Calculations on Hg₂Mg₄SeTe₅ in Cm, no. 8 with r2SCAN yield a conduction-band effective mass of 0.13 m_0. With HSE06, we obtain for SrPb2Br6 in R-3m a conduction-band effective mass of 0.47 m_0. Calculations on α-SnS with r2SCAN yield a conduction-band effective mass of 0.28 m_0. As measured, it has an electron mass of 0.45 m_e (density-of-states, approximate). Calculations on In₂KCsO₂ in Cm, no. 8 with MS-PBEl yield a conduction-band effective mass of 0.51 m_0. Calculations on SiP₂O₆F₂ in P-3, no. 147 (-1.5% biaxial strain in the (0001) plane) with LDA yield a conduction-band effective mass of 0.89 m_0. Calculations on HfPbO₃ in Amm2, no. 38 with PBEsol yield a conduction-band effective mass of 0.33 m_0. With MVS, we obtain for OsO₄ in I-42m, no. 121 (at 4 GPa) a conduction-band effective mass of 1.71 m_0. Calculations on AlGaZnS₄ in I-4, no. 82 (-1.2% biaxial strain in the (001) plane) with r2SCAN+rVV10 yield a conduction-band effective mass of 0.29 m_0. Calculations on GaSbO₄ in P1, no. 1 with PBEsol yield a conduction-band effective mass of 0.22 m_0. With r2SCAN, we obtain for Al₃Ga₂Sc₃P₈ in Cmm2, no. 35 (-1.6% biaxial strain in the (001) plane) a conduction-band effective mass of 0.36 m_0. With GLLB-SC, we obtain for TeAsI in P2₁/m, no. 11 (+2.4% biaxial strain in the (100) plane, other dimensions held) a conduction-band effective mass of 0.30 m_0. Calculations on C3H5N9 in P-1 (at 3 GPa) with GAM yield a conduction-band effective mass of 1.86 m_0. Calculations on Al₄Se₄BrClI₂ in P1, no. 1 with LAK (remark: doubtful) yield a conduction-band effective mass of 0.44 m_0. With MS2, we obtain for Sr₂HFBr₂ in P-4m2, no. 115 (on the lattice of Ba2HFBr2) a conduction-band effective mass of 0.54 m_0. Calculations on Hg₅Mg₃S₈ in R3m, no. 160 (at 2 GPa) with r2SCAN yield a conduction-band effective mass of 0.11 m_0. With PBEsol, we obtain for CuLi₂SbS₄ in Pc, no. 7 a conduction-band effective mass of 0.33 m_0. Calculations on Ba₉Te₂SeC₉ in P-62m, no. 189 with PBEsol yield a conduction-band effective mass of 1.27 m_0. With mBJ, we obtain for SnMgP₂O₈ in C2/m, no. 12 a conduction-band effective mass of 0.73 m_0. Calculations on AuS2Cl in C2221 (-1% uniaxial strain along [100]) with rev-vdW-DF2 yield a conduction-band effective mass of 0.40 m_0. Calculations on BiInNa₂Cl₆ in R3, no. 146 (on the lattice of Na2InBiBr6) with LDA yield a conduction-band effective mass of 1.26 m_0. With rVV10, we obtain for C₁₆H₈F₆O₆S₂ in P-1, no. 2 (at 1.5 GPa) (remark: doubtful) a conduction-band effective mass of 2.34 m_0. With r2SCAN+D3(BJ), we obtain for ZrP2O6H2 in P-3m1 (+0.8% biaxial strain in the (0001) plane) a conduction-band effective mass of 1.00 m_0. Calculations on Zn₂HgCdTe₄ in Pm, no. 6 (-1.2% biaxial strain in the (001) plane) with HSE06 yield a conduction-band effective mass of 0.09 m_0. Calculations on Al₃Y₄N₇ in R3m, no. 160 with r2SCAN+rVV10 yield a conduction-band effective mass of 0.34 m_0. Calculations on TiHgCu₂S₄ in I-42m, no. 121 (+2.25% uniaxial strain along [100], other dimensions held) with HSE06 yield a conduction-band effective mass of 0.65 m_0. With r2SCAN, we obtain for AlGaIn₂O₆ in Cm, no. 8 (+1% biaxial strain in the (010) plane) a conduction-band effective mass of 0.26 m_0. With PBEsol, we obtain for InNa₂H₅ in P4/mmm, no. 123 a conduction-band effective mass of 0.37 m_0. With HSE12s, we obtain for an isolated sheet of MoWO₆ (+1.6% biaxial strain in its plane) a conduction-band effective mass of 0.64 m_0. Calculations on MgSn₂O₃ in Pmn2₁, no. 31 with SCAN yield a conduction-band effective mass of 0.41 m_0. Calculations on SnO in Pmn21 (-0.5% biaxial strain in the (100) plane) with HSE06+D3(BJ) yield a conduction-band effective mass of 0.30 m_0. With LDA, we obtain for tetragonal SiS2 in I-42d (at 1.5 GPa) a conduction-band effective mass of 0.48 m_0. With HSE12s+SOC, we obtain for C₁₁H₁₂FIN₄O₃ in P1, no. 1 (at 2 GPa) (remark: doubtful) a conduction-band effective mass of 1.45 m_0.